Computed values

crystal & space group & theory & remark & highest phonon wavenumber at q = 0 (without LO–TO splitting) [cm^-1] \\
\hline
FePt3Co12 & P4/mmm & EAM (force field) & without LO-TO splitting & 297 \\
PdAgZnIn & #216 & DFT-HSE06 & without LO-TO splitting & 151 \\